We ran r²SCAN on NbVO₄F₂ (P2₁/c) and found that its total magnetic moment per atom is 0.0 Bohr magnetons per atom.

We ran r2SCAN+rVV10 on HfGeAs2 (P21/m) and found that its total magnetic moment per atom is 0.0 Bohr magnetons per atom.

We ran r²SCAN on Li₂ScGa (F-43m) and found that its total magnetic moment per atom is 0.0 Bohr magnetons per atom.

We ran r²SCAN on Sr2Th4H13 (Pmm2) and found that its total magnetic moment per atom is 0.0 Bohr magnetons per atom.

When TiFe2GaC2 (P63/mmc) is calculated with r²SCAN, the total magnetic moment per atom is 0.0 Bohr magnetons per atom.

We ran HSE on La₄CuO₇ (C2/m) and found that its total magnetic moment per atom is 0.0 Bohr magnetons per atom.

When CaCuMgVSe4 (P1) is calculated with r²SCAN (remark: the magnetic order is undecided), the total magnetic moment per atom is 0.1 Bohr magnetons per atom.

We ran r2SCAN+rVV10 on LaBiPdS₅ (Pc) and found that its total magnetic moment per atom is 0.0 Bohr magnetons per atom.

When GaSiSbSe (R3m) is calculated with r2SCAN+rVV10, the total magnetic moment per atom is 0.0 Bohr magnetons per atom.

We ran r2SCAN+rVV10 on ScZrF7 (Cmcm) and found that its total magnetic moment per atom is 0.0 Bohr magnetons per atom.

When Ca₃Ru (R-3m) is calculated with r²SCAN (remark: the magnetic order is undecided), the total magnetic moment per atom is 0.0 Bohr magnetons per atom.

When Ta₁₂W₁₂Os₅Au₃ (Im-3) is calculated with r²SCAN, the total magnetic moment per atom is 0.0 Bohr magnetons per atom.

When In₂SnO₄ (Pbca) is calculated with r2SCAN+rVV10, the total magnetic moment per atom is 0.0 Bohr magnetons per atom.

We ran r²SCAN on La₃Co₂Pd₁₈Si₆ (Immm) (remark: the magnetic order is undecided) and found that its total magnetic moment per atom is 0.0 Bohr magnetons per atom.

We ran r²SCAN on Sc4BN5 (Pca21) and found that its total magnetic moment per atom is 0.0 Bohr magnetons per atom.

We ran r²SCAN on CdO (P6₃/mmc) and found that its total magnetic moment per atom is 0.0 Bohr magnetons per atom.

We ran r²SCAN on Au₂Si₃Bi (C2/m) and found that its total magnetic moment per atom is 0.0 Bohr magnetons per atom.

When VCuSi2 (P4/nmm) is calculated with r²SCAN, the total magnetic moment per atom is 0.0 Bohr magnetons per atom.

We ran r²SCAN on Sr₃V₄O₁₂ (Im-3m) and found that its total magnetic moment per atom is 0.0 Bohr magnetons per atom.

We ran r2SCAN+rVV10 on BiMo₂O₇ (P4/nbm) and found that its total magnetic moment per atom is 0.0 Bohr magnetons per atom.

When antipolar orthorhombic ZrO₂ is calculated with r²SCAN, the total magnetic moment per atom is 0.0 Bohr magnetons per atom.

When ThZr₂Fe₉ (R-3m) is calculated with r²SCAN, the total magnetic moment per atom is 1.5 Bohr magnetons per atom.

We ran r²SCAN on Na₂NiH₆ (Fm-3m) and found that its total magnetic moment per atom is 0.0 Bohr magnetons per atom.

When ZrMoO5 (P212121) is calculated with r2SCAN+rVV10, the total magnetic moment per atom is 0.0 Bohr magnetons per atom.